Computed values

LuIrSn (P-62m), (10-10) surface, 6.4 Å film by DFT-HSE06 (remark: doubtful: it includes the strain energy of another functional's geometry) → specific surface energy 1.6 J/m^2
Hf<sub>2</sub>ZrIrAu<sub>2</sub>Al<sub>3</sub> (010) surface (Amm2), slab thickness = 5.8 Å by DFT-r2SCAN → computed band gap E<sub>g</sub> 0.0 eV